{"compound": "TiGeO4", "space_group": "I-4", "method": "r²SCAN", "energy at which optical absorption first reaches 10 per micrometre [eV]": 4.999, "power reflection coefficient at 589 nm [%]": 6.683, "real part of the complex refractive index at 589 nm": 1.697, "k (589 nm)": 0.000, "real part of the complex refractive index at 193 nm": 2.181, "k (193 nm)": 0.745}
{"compound": "ZrSnO3", "space_group": "P4mm", "method": "rSCAN", "harmonic mean of the directional hole effective masses [m0]": 0.541}
{"compound": "TaCu2ScO6", "space_group": "R3", "method": "r²SCAN", "density of electronic states g(E) within roughly 0.2 eV on either side of the Fermi level [states/eV per atom]": 0.720, "spin polarization near EF [%]": -6.30, "largest atomic spin magnetic moment [Bohr magnetons]": 0.638}
{"compound": "ZnMnGe", "space_group": "P4/nmm", "method": "r²SCAN", "remark": "not the ground state", "net magnetic moment μ [μB per atom]": 1.08}
{"compound": "AuPt4Hf5", "space_group": "P4/mmm", "system": "on the lattice of Ti5Pt4Au", "method": "r²SCAN", "nearest-neighbor distance averaged over all atoms [Å]": 2.781, "avg. NN distance at the Hf site (12 neighbors) [Å]": 2.801}
{"compound": "Au5Nb", "space_group": "Cmmm", "system": "-1% biaxial strain in the (001) plane", "method": "r2SCAN+SOC", "calculated band gap Eg [eV]": 0.00}
{"compound": "PtCo2Fe4Mn", "space_group": "I4/mmm", "method": "GGA-PBEsol", "lowest Γ-point phonon frequency excluding acoustic modes (imaginary reported as negative) [cm⁻¹]": 83.71}
{"compound": "ZrSnPtS6", "space_group": "P3m1", "system": "+1% biaxial strain in the (0001) plane", "method": "rev-vdW-DF2", "average electron effective mass [m0]": 0.54}
{"compound": "W2SSe3", "space_group": "P3m1", "method": "r2SCAN+D3(BJ)", "formation energy [eV/atom]": -0.70}
{"compound": "Ga3ZnIr4Ca2", "space_group": "P-4m2", "method": "TM", "remark": "doubtful: the cell isn't fully relaxed", "formation energy [eV/atom]": -0.42}
{"compound": "In4Pd6AgAu", "space_group": "P3m1", "system": "on the lattice of AuAgCu6In4", "method": "r²SCAN", "nearest-neighbor distance averaged over all atoms [Å]": 2.686, "first-shell ⟨d⟩ at the Pd site [Å]": 2.887}
{"compound": "MoAsF6", "space_group": "R-3", "method": "HSE", "power reflection coefficient at 589 nm [%]": 7.452, "real part of the complex refractive index at 589 nm": 1.751, "k (589 nm)": 0.000, "real part of the complex refractive index at 193 nm": 2.241, "k (193 nm)": 0.809}
{"compound": "GaNiCoTa", "space_group": "F-43m", "method": "v2-sregTM", "density of electronic states g(E) within roughly 0.2 eV on either side of the Fermi level [states/eV per atom]": 0.982, "mean magnitude of the group velocity on the Fermi surface [10⁵ m/s]": 2.112}
{"compound": "CoB", "space_group": "I41/amd", "method": "r²SCAN", "unit cell dimension a [Å]": 2.929, "c-axis length [Å]": 14.25, "theoretical density [g/cm³]": 7.578, "nearest-neighbor distance averaged over all atoms [Å]": 1.920, "measured": "CoB (orthorhombic, Pnma): density = 7.25 g/cm³"}
{"compound": "Cu4Co8Sn3Si", "space_group": "R-3m", "method": "PET-OMat-S (machine-learned potential)", "V/N [A^3/atom]": 12.5}
{"compound": "IrFeRh6", "space_group": "P-3m1", "method": "MACE-MPA-0 (machine-learned potential)", "V/N [A^3/atom]": 14.0}